Calculated properties

Q: What does r2SCAN meta-GGA give for atomic Zn incorporated interstitially in silicon-rich a-SiN:H ([H] = 13 at.%) (in the +2 charge state, mean over the most stable site of each cell) (remark: this method missed its lab check; the glass is a bond-switching model)?
A: The shortest interatomic distance from Zn is 1.77 Å.

Q: What does HSE06 on r2SCAN geometries give for Se on N's site at the perfect basal screw dislocation in GaN (P63mc) (Burgers vector 1/3⟨11-20⟩, line along ⟨11-20⟩, core structure: shuffle set, in the middle of a six-membered ring, one defect per 12.7 Å of line) (remark: the same calculation in r2SCAN missed its lab check in Si)?
A: The Eb to the dislocation (q = +1, Eb > 0 attractive) is 1.20 eV.

Task: estimate the r2SCAN+rVV10 result for a surface Mo atom (bonded to 10 Mo, and to 2 C and Ru of the adsorbate; 0.1 Å above the adsorbate-free surface's top heavy atom; one of 2 alike) beside intact adsorbed Ru(EtCp)2 on bare Mo(110) slab (surface coverage 0.89 nm⁻²) (remark: partly dissociated, with a bond stretched by over 18%).
Answer: minimum Mo–Mo bond length 2.68 Å, maximum Mo–Mo bond length 3.30 Å, shortest surface–adsorbate Mo–C distance 2.24 Å, distance from Mo to its farthest bonded C neighbour in the adsorbate 2.27 Å and Mo–Ru bond length to the adsorbate 2.65 Å

Task: estimate the r2SCAN+rVV10 result for the reaction Si-CH3 + H2O → Si-OH + CH4 of one molecule with one Si-CH3 bond in organosilicate glass (SiCOH) with CH3/Si = 2/3 (Si₂₇C₁₈O₄₅H₅₄ model) (TS geometry, one site chosen for a low TS energy (before reaction: bond length 1.83 Å, Si under attack bound to 3 O and 1 C, departing C bound to 3 H and 1 Si at 111°, 111° and 111° from the bond)) (remark: the glass is a bond-switching model).
Answer: Bader charge on Si at the site of attack 3.21 e, Bader charge on the leaving C atom -0.64 e, Bader charge on the O atom of the molecule -1.40 e and atoms-in-molecules (AIM) net charge of the transferred hydrogen 0.57 e